Q: What does DFT (PBEsol) give for a neutral native carbon interstitial in LaCoC [P42/mmc, No. 131] (24 atoms per supercell, pure elements as reference)?
A: The defect formation enthalpy ΔH_f is 0.26 eV.

Q: What does DFT (LDA) give for a neutral native magnesium interstitial in Mg4ZnIn5 [P-1, No. 2] (30 atoms per supercell, pure elements as reference) (remark: doubtful: it includes the strain energy of another functional's geometry)?
A: The defect formation enthalpy ΔH_f is 0.11 eV.

Q: What does DFT (r2SCAN) give for a neutral vacancy on the molybdenum sublattice (next to 2 Ti) in TiMo5Ir2 [P-4m2, No. 115] (32 atoms per supercell, pure elements as reference)?
A: The defect formation enthalpy ΔH_f is 2.02 eV.

Q: What does DFT (PBEsol) give for a neutral niobium antisite on the titanium site (site 2 of 4) in Ti3NbC2N2 [Pm, No. 6] (32 atoms per supercell, pure elements as reference)?
A: The defect formation enthalpy ΔH_f is 1.14 eV.

Q: What does DFT (r2SCAN) give for a neutral vacancy on the indium sublattice in Ni6InSn [P4/mmm, No. 123] (32 atoms per supercell, pure elements as reference) (remark: doubtful: it includes the strain energy of another functional's geometry)?
A: The defect formation enthalpy ΔH_f is 2.59 eV.

Q: What does SevenNet-0 (machine-learned potential) give for a neutral vacancy on the gallium sublattice (site 2 of 2) in Ga3AlSb4 [C2221, No. 20] (32 atoms per supercell, pure elements as reference)?
A: The defect formation enthalpy ΔH_f is 1.14 eV.

Task: estimate the DFT (PBEsol) result for a neutral Ge vacancy (site 3 of 3) in Ba2InGa3Ge4 [P-4m2] (30-atom cell, from the pure elements).
Answer: defect formation enthalpy ΔH_f 0.87 eV

Task: estimate the PET-OMat-S (machine-learned potential) result for a neutral vacancy on the nitrogen sublattice (next to 1 In and 5 Sc) in Sc6InN7 [R-3, No. 148] (28 atoms per supercell, pure elements as reference).
Answer: defect formation enthalpy ΔH_f 2.75 eV